First-principles data

Within HSE, Pb₂ZrTiO₆ in Pmm2 (+2% uniaxial strain along [001]) is found to have a theoretical minimum direct band gap of 3.725 eV.